WNbTa₄ (space group C2/m, #12), +1.6% (010) biaxial strain / PET-OMAD-S (machine-learned potential) / elastic strain energy: 5.026 meV atom⁻¹ / mean in-plane stress σ∥ (positive = tensile): 3.082 GPa
In2MnZnF6 (space group Fm-3m), +2% biaxial strain in the (110) plane, other dimensions held / MACE-MPA-0 (machine-learned potential) / elastic strain energy: 5.618 meV atom⁻¹ / mean in-plane stress σ∥ (positive = tensile): 2.732 GPa
Bi₂Ni (space group C2/m, #12), uniaxial strain ∥ [001]: +0.8% / PET-OMat-S (machine-learned potential) / elastic strain energy: 0.290 meV atom⁻¹ / σ_uniaxial (tensile > 0): 0.468 GPa
Al₅As₂P₃ (space group R3m, #160), +0.75% (0001) biaxial strain / DFT-r2SCAN / elastic strain energy: 1.413 meV atom⁻¹ / mean in-plane stress σ∥ (positive = tensile): 1.391 GPa
CuAu-I ordered GaInAs₂, uniaxial strain ∥ [001]: +3% / SCAN+rVV10 / elastic strain energy: 5.050 meV atom⁻¹ / σ_uniaxial (tensile > 0): 1.961 GPa
CdSiP2 (space group I-42d), -1% biaxial strain in the (100) plane / DFT-PBEsol / elastic strain energy: 1.553 meV atom⁻¹ / mean in-plane stress σ∥ (positive = tensile): -1.200 GPa
CdCuAgSiTe₄ (space group I-4, #82), (110) biaxial strain, ε∥ = +2%, ε⊥ = 0 / SevenNet-l3i5 (machine-learned potential) / elastic strain energy: 6.547 meV atom⁻¹ / mean in-plane stress σ∥ (positive = tensile): 1.658 GPa
tellurium disulfide (space group P-3m1, #164), +1.5% (0001) biaxial strain / PET-OMat-S+D3(BJ) (machine-learned potential) / elastic strain energy: 3.651 meV atom⁻¹ / mean in-plane stress σ∥ (positive = tensile): 1.514 GPa
MoV₂O₈ (space group Cmm2, #35), uniaxial strain ∥ [100]: +2% / DFT-PBEsol / elastic strain energy: 3.623 meV atom⁻¹ / σ_uniaxial (tensile > 0): 4.639 GPa
chalcopyrite silver aluminum sulfide, +2.4% (001) biaxial strain / DFT-PBEsol / elastic strain energy: 4.587 meV atom⁻¹ / mean in-plane stress σ∥ (positive = tensile): 1.476 GPa
Sn2TiS2Se4 (space group P-3m1), -1.5% biaxial strain in the (0001) plane / rVV10 / elastic strain energy: 4.332 meV atom⁻¹ / mean in-plane stress σ∥ (positive = tensile): -1.869 GPa
Sb2Se2Te (space group R-3m), +4.5% shear strain between [11-20] and [0001] / r2SCAN+rVV10 / elastic strain energy: 3.945 meV atom⁻¹ / τ: 0.940 GPa
CV₂ (space group P-3m1, #164), shear strain of +1.8% between the [0001] and [1-100] directions / GFN1-xTB (tight binding) / elastic strain energy: 0.510 meV atom⁻¹ / τ: 0.864 GPa
In₄S₄TeSe (space group Imm2, #44), shear strain of +1.5% between the [010] and [001] directions / CHGNet 0.3.0 (machine-learned potential) / elastic strain energy: 0.059 meV atom⁻¹ / τ: 0.047 GPa
monoclinic gallium(III) selenide, (001) biaxial strain, ε∥ = +1.6%, ε⊥ = 0 / r2SCAN+rVV10 / elastic strain energy: 3.512 meV atom⁻¹ / mean in-plane stress σ∥ (positive = tensile): 1.361 GPa
SnB₂TiS₆ (space group R-3, #148), -0.5% (0001) biaxial strain / DFT-r2SCAN / elastic strain energy: 0.375 meV atom⁻¹ / mean in-plane stress σ∥ (positive = tensile): -0.592 GPa